DFT results

MgHg2Zn2Te5 [Imm2] / HISS / electron effective mass 0.10 m_0
RbK2NbO4 [I-42m] / mBEEF / electron effective mass 0.63 m_0
Al6PAs2Sb3 [Cm] / GGA-PBEsol / electron effective mass 0.34 m_0
ordered Bi$_{2}$S$_{2.5}$Se$_{0.5}$ [#12] / SCAN (remark: doubtful) / electron effective mass 0.18 m_0